According to HSE03, Zn2Ni4La (space group I4/mmm) has a computed band gap of 0.0 eV. According to PBEsol, a neutral Se vacancy defect (Vac_{Se}) (site 1 of 2) in lithium aluminum selenide (space group Pna21) (32-atom cell, μi = μi(pure element)) has a formation energy of 3.2 eV. At the PBEsol level, InAgMg2S4 (space group Cm) shows a bulk modulus of 55 GPa. At the r2SCAN level, B substituting for N in MnN (space group I4/mmm) (1 in 16) shows a substitution energy of 2.1 eV. According to r2SCAN, a neutral Li interstitial (Li_{i}) in Lu2Ba2O5 (space group Ima2) (36-atom simulation cell) has a largest shift of a host atom of 0.448 Å. According to PBEsol, a neutral O interstitial (O_{i}) in Zn7Ta (space group Fm-3m) (32-atom simulation cell) has a density of states within about 0.4 eV of the Fermi level of 0.365 states/eV per atom. At the LDA level, a (001) film of Mn2Zn5 (about 10 Å thick ({11-23} on the underlying hexagonal axes), with Ni for the outermost Mn) shows a work function of 3.7 eV. At the optB86b-vdW level, Te at the S position (Te_{S}) (site 1 of 3) in orpiment (arsenic trisulfide) (space group P21/c) (1 in every 24 substituted) shows a computed widest gap near the Fermi level of 1.729 eV and a computed gap between filled and empty levels of 1.729 eV. When undoped As2S3 (monoclinic, P21/c) is measured, the band gap is 2.5 eV.